DFT results

LAK on r2SCAN geometries predicts that an O atom (bonded to 2 Ga and 1 Zn; 3.41 Å from the defect) at interstitial H (charge +1; as a hydroxyl; nearest metals Ga at 2.4 Å, Zn at 2.6 Å, Zn at 2.9 Å, Ga at 3.2 Å and Zn at 3.2 Å) in Ga-Zn-O in the amorphous phase (Ga:Zn at. ratio 1:1) (remark: such values missed their lab check; a learned potential made the glass; includes a lasting rearrangement of the glass) has a quadrupole coupling C_Q of ¹⁷O of 5.03 MHz. r²SCAN gives an interstitial O defect in the near-interface region of an amorphous Al2O3/bixbyite In2O3(001) stack (0.0 Å into the amorphous Al2O3 from interface 2, bonded to 2 Al + 1 O at charge +2, bonded to 4 In at charge -2) (remark: one site in one model; one charge is only metastable; the defect moves or rebonds away from this site; the same calculation in HSE06 missed its lab check) a transition level above valence band of bixbyite In2O3 (0/-2) of 1.80 eV. HISS predicts that Ca on Ga's site next to Mn on Ga's site in wurtzite GaN in P63mc (net spin 4 μB at charge -1 and 5 μB at charge -2) (remark: the pair isn't bound at some charges) has a mass-weighted displacement ΔQ between the charge states (-1/-2) of 1.48 amu^½ Å and a largest displacement of an atom between the charge states (-1/-2) of 0.21 Å. PBEsol on r2SCAN geometries predicts that vacancy-assisted calcium migration in cubic iridium in Fm-3m, no. 225 (substitutional on the Ir site, paired with V_Ir) (remark: the same calculation in r2SCAN missed its lab check on differences between solutes) has an activation energy of diffusion with equilibrium vacancies of 4.17 eV and an activation energy of diffusion at a fixed vacancy concentration of 2.33 eV. DD-r2SCAN predicts that a pair made of substitutional tellurium and substitutional arsenic in elemental silicon (net spin moment: 1 μB for charge +2, 0 μB for charge +1) (remark: it has rearranged away from the named sites; the pair isn't bound at some charges; such values missed their lab check) has a relaxation energy (charge +2, from the geometry of charge +1) of 0.41 eV and a relaxation energy (charge +1, from the geometry of charge +2) of 0.27 eV. r2SCAN+rVV10 predicts that a 2-atom Re cluster on α-cristobalite SiO2(101) with 4.9 F per nm² (lowest form found, unreacted with the surface) (remark: this method missed its lab check; may include a change of the surface itself; rests on an intact structure that is metastable against reacting with the surface) has a binding energy per atom against isolated adatoms (positive if bound) of 1.67 eV, an energy to detach one atom as an isolated adatom of 3.34 eV, an energy per atom relative to the bulk metal of 6.11 eV and a binding energy per atom against free atoms (positive if bound) of 1.85 eV. rev-vdW-DF2 predicts that the reaction SiHC(CH3)(NCH3)2* → Me-amd* + SiH* on Ni/Si-terminated NiSi(010) (axes b < a < c) (Me-amd: N,N'-dimethylacetamidinate) has a C-Si distance in the transition state (breaking bond) of 2.46 Å, a magnitude of the transition state's imaginary frequency (rigid slab) of 223 cm-1, a net Bader charge on the adsorbate in the transition state of -0.95 e and a zero-point correction to the forward barrier of -0.02 eV. GGA-PBEsol predicts that monoclinic (P21/c) ZrO2 with Pr on 18.8% of the cation sites and compensating vacancies on 4.69% of the O sites (stress-free, one quasi-random Zr26Pr6O61 cell) (remark: not checked against measurements) has a mean optical permittivity of 5.09. RPBE on r2SCAN+rVV10 geometries gives the short-circuited Pt/o-Hf0.5Zr0.5O2/Pt heterostructure (polar Pca2_1 phase, all layers (111)-oriented) (6 cation planes thick, ordered alloy, fcc Pt strained to fit the film, abrupt single-domain model, polarization counted from cubic fluorite, with 1 O added for each outermost cation at its top interface) (remark: not checked against measurements; an electrode reconstructed; such voltages were far off in lab checks, mostly with the wrong sign) a built-in voltage (top electron barrier minus bottom, at zero displacement field) of 0.62 V. r2SCAN + Landauer transport predicts that Co at the Σ3(112)[1-10] symmetric tilt GB in fcc Rh (taking the place of rhodium atoms, 1.41 solute atoms per square nanometre) (remark: this method missed its lab check on pure metals' clean boundaries; what a magnetic solute adds depends strongly on the functional; may not be converged) has a specific resistance of one spin channel alone (spin up) of 0.781 fΩ m² and a specific resistance of one spin channel alone (spin down) of 0.812 fΩ m². DD-r2SCAN gives a pair made of a lithium interstitial and a lanthanum-on-hafnium substitution in monoclinic hafnium dioxide in P21/c, no. 14 (charge-state-specific ground-state geometry) (remark: the supercell may bias an open shell's anisotropy; not checked against measurements) a slope of the formation energy with tensile biaxial strain in the (001) plane (charge +1, Fermi level at the valence band top) of -264 meV/% and a slope of the formation energy with tensile strain under uniaxial stress along [100] (charge +1, Fermi level at the valence band top) of -64 meV/%. rev-vdW-DF2 gives Th diffusion along the coincidence interface of Ir(111) with two sheets of graphene (commensurate 13:16 surface cells, θ = 13.9°, ε(graphene) = -0.5%, -0.5%) (remark: the same calculation in r2SCAN missed its lab check; an idealized interface) an activation energy including any defect formation (along [-101]) of 3.35 eV, an activation energy including any defect formation (along [1-21]) of 3.35 eV, an activation energy in the easiest direction minus the bulk's of 0.21 eV and an activation energy in the easiest direction minus the bulk's, plus the segregation energy of -4.29 eV.